{"compound": "PdSrAs2O6", "space_group": "R3m", "method": "LDA", "cell volume per atom [Å³ per atom]": 15.7}
{"compound": "Ga4Al2P3As3", "space_group": "Pm", "system": "+2.4% uniaxial strain along [100]", "method": "rev-vdW-DF2", "calculated VBM–CBM gap [eV]": 0.96}
{"compound": "Ag2BiGaS4", "space_group": "I-42m", "method": "PBEsol", "remark": "without LO-TO splitting", "highest-frequency Γ mode without LO–TO splitting [cm⁻¹]": 321}
{"compound": "potassium rhodium selenide KRhSe2", "space_group": "R-3m", "system": "-1% axial strain in the [0001] direction", "method": "mBJ", "conduction-band effective mass [m_e]": 0.45}